crystal & space group & theory & real part of the dielectric constant at a wavelength of 633 nm & ε_2 at 633 nm \\
\hline
Au₃Zn₂Ga₂ & C2/m, no. 12 & r²SCAN & -17 & 20 \\
LaNi₂Al & R3̄m, no. 166 & r²SCAN & -5.5 & 17 \\
ScNiPtZn & F-43m & r²SCAN & -4.9 & 13 \\
Y₄Ni₂InGe₄ & C2/m, no. 12 & r²SCAN & 5.0 & 21 \\
Hf₂NbZn₂ & C2/m, no. 12 & r²SCAN & -1.2 & 23 \\
SrLa₄P₅ & Immm, no. 71 & r²SCAN+rVV10 & 4.8 & 5.9 \\
La₄IrTe₂Se & P2/m, no. 10 & r²SCAN+rVV10 & 6.9 & 3.8 \\
anti-CdI2-type Ti2O & P-3m1 & r²SCAN & 1.4 & 19 \\
Ti₄NiPd & P4/mmm, no. 123 & r²SCAN & -4.7 & 25 \\
NaCdGe & Imm2, no. 44 & r²SCAN & 16 & 14 \\
Y₂Zn₃Al & Cm, no. 8 & r²SCAN & -4.5 & 15 \\
Hf3Zr3AuSb2 & P-62m & r²SCAN & 1.1 & 20 \\
Y₃Mg₃Ir₂Cu & P6̄2m, no. 189 & r²SCAN & -6.2 & 18 \\
Sc₃RhIn₂AlGe₂ & Amm2, no. 38 & r²SCAN & 11 & 19 \\
Cu₂CdGeTe₂Se₂ & Fmm2, no. 42 & r²SCAN+rVV10 & 7.0 & 4.8 \\
BaCaAg₂In₂ & P3̄m1, no. 164 & r²SCAN & -6.3 & 13 \\
La₆Ag₅Ga & Immm, no. 71 & r²SCAN & -5.0 & 14 \\
Sc₆Ni₂Ge & Immm, no. 71 & r²SCAN & 0.15 & 18 \\
CaPtSb & P6̄m2, no. 187 & r²SCAN & 2.4 & 7.7 \\
Pd₂AgTl & P4/mmm, no. 123 & r²SCAN & -7.7 & 20 \\
WFe4Al5 & P4/mmm & r²SCAN & -0.30 & 22 \\
Ca₄YPt₅ & P4/mmm, no. 123 & r²SCAN & -15 & 13 \\
LaYAuSi3 & Fmmm & r²SCAN & 6.8 & 20 \\
RuIr₂Ga₄ & I4/mmm, no. 139 & r²SCAN & 6.2 & 29 \\
TmRu₃B₂ & P6/mmm, no. 191 & r²SCAN & -3.9 & 17 \\
Ce5Al & P6/mmm & r²SCAN & -6.9 & 32 \\
HfIr₂Zn & Fm3̄m, no. 225 & r²SCAN & -7.8 & 27 \\
LaYZnGa & F4̄3m, no. 216 & r²SCAN & 1.3 & 24 \\
MgZr₂Cu & P4mm, no. 99 & r²SCAN & -7.8 & 25 \\
Ti₅Nb₅P₆ & Amm2, no. 38 & r²SCAN & -1.3 & 26 \\
LaPd2SnSb & P4/nmm & r²SCAN & -0.25 & 15 \\
InGa & Pmmm, no. 47 & r²SCAN & -50 & 21 \\